First-principles data

Ta2Sb2S7 (Imm2), O on S's site, site 4d at 0 0.11 0.85 by r²SCAN+rVV10 with HSE06 band edges → number of unpaired spins in charge state +1 1, number of unpaired spins in charge state 0 0.00
Li4GeO4 (Cmcm), Fe on Li's site, site 8g at 0.15 0.27 0.25 by r²SCAN with HSE06 band edges → number of unpaired spins in charge state +2 5, number of unpaired spins in charge state +1 4, number of unpaired spins in charge state 0 3, number of unpaired spins in charge state -2 3
Mo4Y2O15 (P21/c), Mo-site Co, site 4e at 0.12 0.1 0.16 by r²SCAN with HSE06 band edges → number of unpaired spins in charge state +2 5, number of unpaired spins in charge state 0 3, number of unpaired spins in charge state -1 4, number of unpaired spins in charge state -2 5, number of unpaired spins in charge state -3 4
ordered Mg0.25Zn0.75S (I-42m), Mg vacancy by r²SCAN with HSE06 band edges (remark: further charges may be stable) → number of unpaired spins in charge state +3 1, number of unpaired spins in charge state +2 0.00, number of unpaired spins in charge state -1 1, number of unpaired spins in charge state -2 0.00
Zn3Mo2O9 (P21/m), Cl on O's site, site 2e at 0.58 0.25 0.16 by r²SCAN with HSE06 band edges (remark: further charges may be stable) → number of unpaired spins in charge state +1 0.00, number of unpaired spins in charge state 0 1
NaCsTe (P4/nmm), antisite Na on the Cs sublattice by r²SCAN+rVV10 with HSE06 band edges → number of unpaired spins in charge state +1 1, number of unpaired spins in charge state 0 0.00
TiLiF5 (C2/c), interstitial Li by r²SCAN with HSE06 band edges (remark: further charges may be stable; Its formation energy is below zero at every Fermi level, so either the crystal takes up this defect in bulk, or a competing phase that would limit it isn't listed) → number of unpaired spins in charge state +1 0.00, number of unpaired spins in charge state 0 1
ordered Ga0.5Al0.5P (P-4m2), Ga vacancy by r²SCAN with HSE06 band edges (remark: further charges may be stable) → number of unpaired spins in charge state +3 0.00, number of unpaired spins in charge state +1 0.00, number of unpaired spins in charge state -1 2, number of unpaired spins in charge state -2 1, number of unpaired spins in charge state -3 0.00
Si2ON2 (Cmc21), N vacancy by r²SCAN with HSE06 band edges (remark: further charges may be stable) → number of unpaired spins in charge state +1 0.00, number of unpaired spins in charge state 0 1, number of unpaired spins in charge state -1 0.00, number of unpaired spins in charge state -2 1
diamond cubic Si (Fd-3m), Pd on Si's site by r²SCAN with HSE06 band edges (remark: further charges may be stable) → number of unpaired spins in charge state 0 0.00, number of unpaired spins in charge state -1 1
InRb6P3S14 (C2/c), S-site Br, site 8f at 0.07 0.05 0.35 by r²SCAN+rVV10 with HSE06 band edges → number of unpaired spins in charge state +1 0.00, number of unpaired spins in charge state 0 1, number of unpaired spins in charge state -1 0.00
TiSiO4 (F-43m), H interstitial defect by r²SCAN with HSE06 band edges → number of unpaired spins in charge state +1 0.00, number of unpaired spins in charge state 0 1, number of unpaired spins in charge state -1 0.00
In2BaO4 (P21/m), O vacancy, site 2e at 0.64 0.25 0.07 by r²SCAN with HSE06 band edges (remark: further charges may be stable) → number of unpaired spins in charge state +2 0.00, number of unpaired spins in charge state +1 1, number of unpaired spins in charge state 0 0.00
Cu2Al2SeS3 (C2), S vacancy, site 4c at 0.25 0.27 0.74 by r²SCAN with HSE06 band edges (remark: further charges may be stable) → number of unpaired spins in charge state +2 0.00, number of unpaired spins in charge state 0 0.00, number of unpaired spins in charge state -1 1
Sr3Sc2O6 (I4/mmm), O vacancy, site 8g at 0 0.5 0.08 by r²SCAN with HSE06 band edges (remark: further charges may be stable) → number of unpaired spins in charge state +2 0.00, number of unpaired spins in charge state +1 1, number of unpaired spins in charge state 0 0.00
BaSb2O6 (P-31m), interstitial H by r²SCAN with HSE06 band edges (remark: further charges may be stable) → number of unpaired spins in charge state +1 0.00, number of unpaired spins in charge state 0 1
MgCd4S5 (I-4), interstitial Cd by r²SCAN+rVV10 with HSE06 band edges → number of unpaired spins in charge state +2 0.00, number of unpaired spins in charge state +1 1, number of unpaired spins in charge state 0 0.00
AlInO3 (P63/mmc), In-site Mg by r²SCAN with HSE06 band edges (remark: further charges may be stable) → number of unpaired spins in charge state 0 1, number of unpaired spins in charge state -1 0.00
zinc-blende GaAs (F-43m), interstitial Fe by r²SCAN with HSE06 band edges → number of unpaired spins in charge state +1 3, number of unpaired spins in charge state 0 2
ordered In0.125Al0.875N (Cm), In-site Sn by r²SCAN with HSE06 band edges (remark: further charges may be stable) → number of unpaired spins in charge state +1 0.00, number of unpaired spins in charge state 0 1
AlZnLa3S7 (P63), antisite La on the Zn sublattice by r²SCAN with HSE06 band edges → number of unpaired spins in charge state +1 0.00, number of unpaired spins in charge state 0 1, number of unpaired spins in charge state -1 0.00, number of unpaired spins in charge state -2 1
MgB9N (R-3m), N-site P by r²SCAN with HSE06 band edges → number of unpaired spins in charge state +1 1, number of unpaired spins in charge state 0 0.00
Ga3Cu3Te4Se2 (C2), Ga-site Si, site 4c at 0.12 1.0 0.86 by r²SCAN+rVV10 with HSE06 band edges → number of unpaired spins in charge state +1 0.00, number of unpaired spins in charge state 0 1
PdBaS2 (Cmcm), S vacancy by r²SCAN+rVV10 with HSE06 band edges (remark: further charges may be stable) → number of unpaired spins in charge state +1 1, number of unpaired spins in charge state 0 0.00